Within HSE06 + one-dimensional multiphonon theory, the v_Ga-Cd_Ga complex in wurtzite GaN (total magnetic moment 1 μB for q = +1 and 0 μB for q = 0) (remark: the same atoms are lower as another defect; other routes probably dominate; depends on where the coupling is taken; such values missed their lab check badly, and real capture can be far faster) is found to have a direct nonradiative multiphonon electron capture cross section at T = 300 K, initial charge state +1 of 8.8e-24 cm², a direct nonradiative multiphonon electron capture cross section at T = 150 K, initial charge state +1 of 1.2e-24 cm², a direct nonradiative multiphonon electron capture cross section at T = 450 K, initial charge state +1 of 8e-23 cm², a Cn (300 K, direct multiphonon capture, defect charge q = +1 before capture) of 2.3e-16 cm³/s and an Ea of the electron capture cross section around 300 K, defect initially in charge state +1 of 0.12 eV.
Within LDA, polar orthorhombic (Pca2_1) ZrO2, Sr on 3.12% of cation sites, compensating O vacancies on 1.56% of O sites, uncompensated O vacancies on 3.12% of O sites (unstressed, a single quasi-random Zr31SrO61 supercell, uniform P reversal in which polar and spacer layers trade places) (remark: the same calculation in r2SCAN+rVV10 missed its lab check; real films switch at far lower fields) is found to have an Ec,int from the path's maximum slope, forward direction of 7.5 MV/cm and an Ec (intrinsic, max. path slope, backward) of 5.5 MV/cm.
a 5-atom Ag cluster on β-Si3N4(10-10) with 4.5 NH2 and 4.5 NH per nm² (unreacted with the surface) was studied in r2SCAN+rVV10 (remark: this method missed its lab check), where its energy change on going from the flat-lying to the heaped or upright form equals -0.07 eV.
Within r2SCAN, an O atom (bonded to 1 In and 2 Zn at 1.94 to 2.09 Å) in amorphous InZnO_x (In/Zn = 1/3) (quenched, defect-free, sample ID 7) (remark: such values missed their lab check; a learned potential made the glass) is found to have a ¹⁷O quadrupolar coupling constant C_Q of -4.71 MHz and a quadrupole asymmetry parameter η of 0.57.